First-principles data

| Compound | Space group | Functional | Result |
|---|---|---|---|
| Y5Ge3 | P63/mcm, no. 193 | r²SCAN | colour CIELAB (L*) 73; colour CIELAB (a*) 3; colour CIELAB (b*) -2; colour CIELAB (C*) 3 |
| MnTlSbI6 | P312, no. 149 | r²SCAN+U+rVV10 shifted to the HSE06 gap | theoretical onset above band gap 0.15 eV; onset of direct absorption at 10 per μm 2.94 eV; direct absorption at 589 nm 0.00 per μm; efficiency of an ideal solar cell 0.5 μm thick by direct absorption 7.6 % |
| Ga2Rh3Mn | P-3m1, no. 164 | r²SCAN | shear modulus 94.7 GPa; Young's modulus 246 GPa; Poisson ratio 0.30; density 10.2 g/cm³; hydrostatic bulk modulus 202 GPa; universal anisotropy index 0.09 |
| Tl2HfF6 | P-3m1 | r²SCAN + spin-orbit coupling | valence spin splitting 0.00 meV; valence spin splitting coefficient α 0.00 eV Å; conduction spin splitting 0.00 meV; conduction spin splitting coefficient α 0.00 eV Å |
| C17H12Cl2N2O2Pb | P-1, no. 2 | r²SCAN+rVV10 | mean electron effective mass 11.00 electron masses |
| CoCuYRaO5 | P4/nmm, no. 129 | r²SCAN+U | mean Bader basin volume (Ra) 24.2 Å³; mean Bader basin volume (Y) 12.0 Å³; mean Bader basin volume (Cu) 10.3 Å³; mean Bader basin volume (Co) 8.5 Å³; mean Bader basin volume (O) 12.5 Å³ |
| Bi2Pd3Sb2 | C2/m, no. 12 | r²SCAN | field gradient Vzz (Bi) -26.6 ×10²¹ V/m²; field gradient's asymmetry (Bi) 0.90; quadrupole coupling size (Bi) 271 MHz; highest NQR line (Bi) 42.2 MHz; field gradient Vzz (Sb) -6.03 ×10²¹ V/m²; field gradient's asymmetry (Sb) 0.33 |
| α-B2O3 | P3121 | r²SCAN | electron density of states mass 3.2 m_e; effective density of conduction states at 300 K 1.4e+20 per cm³; distance to the next conduction band 0.00 eV; hole mass 9.1 m_e; hole density of states mass 24 m_e; effective density of valence states at 300 K 3e+21 per cm³ |
| YAg2NaCl6 | R3, no. 146 | r²SCAN+rVV10 | mean electron effective mass 0.45 electron masses |
| YTlSe2 | P63/mmc, no. 194 | r²SCAN+rVV10 shifted to the HSE06 gap | refractive index at long wavelengths 2.70; electronic permittivity 7.31; refractive index at 589 nm 2.94; birefringence at long wavelengths 0.105; birefringence at 589 nm 0.130; onset of direct absorption at 1 per μm 3.14 eV |
| U3Tl2S8 | C2/m, no. 12 | r²SCAN+rVV10 | mean Bader charge (Tl) 0.69 e; mean Bader charge (U) 2.16 e; mean Bader charge (S) -0.98 e |
| Sc6PTe3S2 | C2/m | r²SCAN | mean Bader basin volume (Sc) 11.6 Å³; mean Bader basin volume (P) 28.5 Å³; mean Bader basin volume (Te) 35.9 Å³; mean Bader basin volume (S) 26.3 Å³ |
| Zn2SrNa2S4 | C2/m, no. 12 | r²SCAN | r2SCAN gap without the coupling 2.75 eV |
| La2Co2AlC | Immm | r²SCAN | field gradient Vzz (C) -3.20 ×10²¹ V/m²; field gradient's asymmetry (C) 0.01 |
| Nb2BS | P63/mmc, no. 194 | r²SCAN | electrons per atom (filled shells, Nb 4d) 4.1; band centre from the Fermi level (filled shells, Nb 4d) -3.65 eV; electrons per atom (filled shells, B 2p) 2.5; band centre from the Fermi level (filled shells, B 2p) -3.42 eV; electrons per atom (filled shells, S 3p) 4.5; band centre from the Fermi level (filled shells, S 3p) -5.65 eV |
| Cs3B12H12I | R-3m, no. 166 | r²SCAN | gap slope with pressure 114 meV/GPa; theoretical gap slope with log volume -1.47 eV; theoretical least direct gap slope with log volume -1.59 eV; hydrostatic bulk modulus 12.9 GPa |
| CuPd10Mg6 | P-31m, no. 162 | r²SCAN | quadrupole coupling size (Cu) 1.49 MHz; highest NQR line (Cu) 0.747 MHz |
| SnZrO4 | I-4m2, no. 119 | r²SCAN + spin-orbit coupling | r2SCAN gap with the coupling 3.92 eV |
| CrSO4 | Cmcm | r²SCAN+U | electron density of states mass 1.2 m_e; effective density of conduction states at 300 K 3.4e+19 per cm³; distance to the next conduction band of its spin 0.72 eV; hole mass 3.7 m_e; hole density of states mass 8.8 m_e; effective density of valence states at 300 K 6.6e+20 per cm³ |
| TaI4 | C2/m | r²SCAN+rVV10 | mean Bader basin volume (Ta) 15.2 Å³; mean Bader basin volume (I) 41.4 Å³ |
| Cu9Mn3Nd2P7 | P-6, no. 174 | r²SCAN | absorption of a small sphere in water (400 to 700 nm) 12 μm²/μm³; absorption of a small sphere in water (700 to 1350 nm) 3.3 μm²/μm³ |
| NbNaKOF5 | Pna21, no. 33 | r²SCAN | nearest neighbours (Nb–O) 1.74 Å; nearest neighbours (Nb–F) 1.95 Å; nearest neighbours (Na–F) 2.23 Å; nearest neighbours (K–F) 2.66 Å |
| MoNa3O3N | Pmn21, no. 31 | r²SCAN | quadrupole coupling size (N) 1.08 MHz; highest NQR line (N) 0.859 MHz |
| C8H14N2O7 | P-1 | r²SCAN+rVV10 | electrons per atom (filled shells, N 2p) 3.6; band centre from the valence band top (filled shells, N 2p) -6.18 eV |